First-principles data

r²SCAN+rVV10 gives a rearranged form of amorphous SiO2 with free OH, after adsorbing 0.7 HF per nm² (1.45 nm² cell) (remark: a rebuilt layer, which a real surface needn't reach; one patch of a glass that a learned potential made) a change in vacuum level on surface modification, aligned to the potential in the slab interior of 0.44 eV.
r²SCAN+rVV10 gives wurtzite Al0.67Sc0.33N with 6.25% Mg on the cation sublattice compensated by V_N on 2.08% of N sites (stress-free, Al29Sc16Mg3N47 SQS supercell, one configuration) an average Born effective charge of N perpendicular to the c axis of -2.74 e and an average Born effective charge of N along the c axis of -2.93 e.
r²SCAN+rVV10 gives a Cl atom (in ClMoO2; bonded to Mo) of the adsorbed product of the step O-H* + MoO2Cl2 → O-MoO2Cl* + HCl on dimer-reconstructed Si0.5Ge0.5(100) bearing OH on Si and H on Ge in all dimers, in an alternating left-right pattern along the row (θ = 0.82 nm⁻²) (remark: one random arrangement of the alloy; the product may have lower forms) a Cl–Mo bond length of 2.25 Å and a Δz above the uppermost heavy atom of the adsorbate-free surface of 3.2 Å.
HSE06 ΔSCF on r²SCAN geometries gives S on Ge's site next to interstitial H in diamond-cubic Ge (Fd-3m) (at the measured lattice, charge +1, atom: S with 3 Ge at 2.39 Å, part of the defect) (remark: such values missed their lab check, which had only other elements; one k-point can split like atoms by about 0.3 eV) a S 2p core-level shift with respect to S_Ge in the 0 charge state of 0.23 eV.
r²SCAN-D4//ωB97X-D3(BJ) gives gaseous WOI (name: iodooxotungsten) (remark: not checked against measurements) a vertical ionisation energy (VIE) of 8.60 eV and an adiabatic ionization energy of 8.13 eV.
r²SCAN + T-matrix and Boltzmann transport predicts that a Ga_Zn center in ZnO (zinc oxide) (direction-averaged, q = +1, n_def = 1e20 cm⁻³, carrier-phonon scattering not included) (remark: this method missed its lab check on dopants that give free carriers; the defect's scattering is probably a little low) has a κ_ph at T = 200 K of 72.7 W/(m·K), a κ_ph at T = 400 K of 31.1 W/(m·K) and a κ_ph at T = 600 K of 19.0 W/(m·K).
r²SCAN-D4//PBE0-D3(BJ) gives the gas-phase reaction Ir(allyl)(CO)2 → Ir(allyl)(CO) + CO (remark: not checked against measurements) a bond dissociation enthalpy (BDE) at 298 K of 268.9 kJ/mol.
HSE06 (partly with r²SCAN force constants) + T-matrix and Boltzmann transport gives V on In's site in ZnInGaO4 (R3m) (ordered model, charge +2, no free-carrier scattering, 1e20 defects/cm³, averaged over directions) (remark: the same calculation in r2SCAN missed its lab check on dopants that give free carriers; the defect's scattering is probably a little low; the change in the bonds probably reaches beyond the atoms calculated; the real, disordered material conducts heat much less well; probably a little high, from the phonon mesh) a decrease in the lattice contribution to the thermal conductivity at 300 K of 28 % and an increase in inverse thermal conductivity at 300 K of 15 m K/kW.
r²SCAN molecular dynamics predicts that one impact of a neutral 15 eV Ar atom on Si(100)-(2×1), with one Br on each dimer atom (incident along the normal, on a line that passes 0.93 Å from Br 2.1 Å above the top and 0.70 Å from Si at the top, slab at 0 K, depths below the host's highest atom, negative above it) (remark: one trajectory, not a mean) has a change in potential energy ΔU at t = 51 fs of 1.63 eV, a change in potential energy ΔU at t = 63.3 fs of 1.97 eV, a change in potential energy ΔU at t = 76 fs of 3.49 eV, a change in potential energy ΔU at t = 90.4 fs of 5.59 eV, a change in potential energy ΔU at t = 123.4 fs of 5.40 eV and a change in potential energy ΔU at t = 138.4 fs of 6.61 eV.
ωB97M-V//PBE0-D3(BJ) gives the gas-phase reaction Al(C2H5)2(acac) → AlH(C2H5)(acac) + C2H4 (acac: acetylacetonate) (remark: this method missed its lab check on main-group barriers) a one-step enthalpy of activation, 298 K of 224.5 kJ/mol.
HSE06 on r²SCAN geometries predicts that an O atom (bonded to 2 In and 1 Ga; 2.94 Å from the defect) at an O vacancy (charge +2; the missing O was bonded to 2 In and 1 Ga; nearest metals In at 2.2 Å, In at 2.4 Å, Ga at 2.8 Å, Ga at 3.1 Å and Ga at 3.4 Å) in amorphous In-Ga oxide (In:Ga = 1:1) (remark: such values missed their lab check; a learned potential made the glass; includes a lasting rearrangement of the glass) has a ¹⁷O QCC (C_Q) of 6.34 MHz.
optB88-vdW//rev-vdW-DF2 predicts that *CFO → *CO + *F over Ir(211) (remark: not checked against measurements) has a reaction energy at infinite separation of the adsorbed species of -1.06 eV.